According to r2SCAN meta-GGA, Si5H3Cl (P3) (temperature: 300, doping: 20) has a conductivity mass with 10²⁰ electrons per cm³ at 300 K of 0.36 mₑ, a complexity factor with 10²⁰ electrons per cm³ at 300 K of 16.3, a peak power factor with electrons at 300 K for 10 fs along the best axis of 55.6 μW/(cm K²), a conductivity mass with 10²⁰ holes per cm³ at 300 K of 0.72 mₑ, a complexity factor with 10²⁰ holes per cm³ at 300 K of 3.0 and a peak power factor with holes at 300 K for 10 fs along the best axis of 16.1 μW/(cm K²).

According to DFT (PBE), PbMgCa (P4/nmm) (temperature: 300, doping: 20) has a conductivity mass with 10²⁰ electrons per cm³ at 300 K of 0.63 mₑ, a complexity factor with 10²⁰ electrons per cm³ at 300 K of 2.7, a conductivity mass with 10²⁰ holes per cm³ at 300 K of 0.54 mₑ, a complexity factor with 10²⁰ holes per cm³ at 300 K of 1.7 and a two-signed Seebeck coefficient at 300 K of 4 μV/K.

According to r2SCAN meta-GGA, zinc-blende HgO (temperature: 300, doping: 20) has a conductivity mass with 10²⁰ electrons per cm³ at 300 K of 1.48 mₑ, a complexity factor with 10²⁰ electrons per cm³ at 300 K of 2.6, a peak power factor with electrons at 300 K for 10 fs along the best axis of 11.7 μW/(cm K²), a conductivity mass with 10²⁰ holes per cm³ at 300 K of 1.92 mₑ, a complexity factor with 10²⁰ holes per cm³ at 300 K of 3.7 and a peak power factor with holes at 300 K for 10 fs along the best axis of 19.1 μW/(cm K²).

At the r2SCAN meta-GGA level, MgS2 (Pa-3) (temperature: 300, doping: 20) shows a conductivity mass with 10²⁰ electrons per cm³ at 300 K of 0.90 mₑ, a complexity factor with 10²⁰ electrons per cm³ at 300 K of 8.8, a peak power factor with electrons at 300 K for 10 fs of 34.2 μW/(cm K²), a peak power factor with electrons at 300 K for 10 fs along the best axis of 34.2 μW/(cm K²), a ratio of the best axis's peak power factor with electrons at 300 K to the worst axis's at that doping of 1.0 and a conductivity mass with 10²⁰ holes per cm³ at 300 K of 1.10 mₑ.